DFT results

Crystal	Symmetry	System	Functional	Remark	Highest phonon wavenumber at q = 0 (without LO–TO splitting) [cm⁻¹]
MgCd2S2Te	P3m1	ε_biax = +1.5% in the (0001) plane	SevenNet-l3i5 (machine-learned potential)	without LO-TO splitting	278
In2Sn	P63/mmc	-	MACE-MPA-0 (machine-learned potential)	without LO-TO splitting	108
Pt6SiGe	I-42m	-	MACE-MPA-0 (machine-learned potential)	without LO-TO splitting	358
MoCo	P4/mmm	ε_biax = -2% in the (001) plane	PBEsol	without LO-TO splitting	249
ordered Cd0.2Zn0.8S0.6Te0.4	R3m	1 GPa	MACE-MPA-0 (machine-learned potential)	without LO-TO splitting	296
Al2SiS	I-42d	-	PBEsol	without LO-TO splitting	465
GaAlB2N4	Amm2	-0.8% biaxial strain in the (001) plane	PBEsol	without LO-TO splitting	951
MnGaGe	P4/nmm	-1.2% biaxial strain in the (100) plane	r2SCAN	without LO-TO splitting	265
cubic rhenium trioxide	Pm-3m	6 GPa	SOGGA	without LO-TO splitting	772
Sr2AuZn	R3m	-	HSEsol	without LO-TO splitting	164
LaBrI2	Cmcm	+3% biaxial (010) strain at constant perpendicular cell length	HSE06+D3	without LO-TO splitting	158
Be2CuAlTe4	I-42m	-	PBEsol	without LO-TO splitting	473
vanadium diphosphide	C2/m	uniaxial strain ε = -0.8% along [001]	PBEsol	without LO-TO splitting	466
Cs3As2Cl9	P-3m1	-	r2SCAN	without LO-TO splitting	320
Zr4GaC2S	P-6m2	-	PBEsol	without LO-TO splitting	581
Sr2NiCuSb2	P-6m2	ε_biax = +1.2% in the (0001) plane	HSE06	without LO-TO splitting	187
Li5Br4F	R-3m	-	r2SCAN	without LO-TO splitting	405
B2NP	Pmn21	-	PET-OMAD-S (machine-learned potential)	without LO-TO splitting	995
BeZn3S4	I-42m	-	PBEsol	without LO-TO splitting	531
Ca4AuCu	I422	ε_biax = +2% in the (001) plane	PBEsol	without LO-TO splitting	184
Cu2PbSTeSe	P21	-	r2SCAN	without LO-TO splitting	307
Ag2SiSe2Te	Cmc21	-	PBEsol	without LO-TO splitting	424
ordered Mg0.5Cd0.5CaO2	R3m	-	SevenNet-l3i5 (machine-learned potential)	without LO-TO splitting	567
α-TiPt	-	-	r2SCAN	without LO-TO splitting	256
stannite Ag2CdSnSe4	-	-	SevenNet-l3i5 (machine-learned potential)	without LO-TO splitting	208
CoNiAl5	Cm	-	PBEsol	without LO-TO splitting	419
ordered CdS0.8Se0.2	R3m	4 GPa	Stillinger-Weber (force field)	without LO-TO splitting	398
WGe5C6	C222	12 GPa	PET-OMAD-S (machine-learned potential)	without LO-TO splitting	824
SrLaAuGa	F-43m	keeping the CaLaAuGa lattice	PBEsol	without LO-TO splitting	147
Cs2SeI4	I4/mmm	+3% biaxial strain in the (001) plane, other dimensions held	PBEsol	without LO-TO splitting	150
Y2RuAl	P4/mmm	-	HSE06	without LO-TO splitting	239
Be3ZnSe4	P-43m	-	PBEsol	without LO-TO splitting	554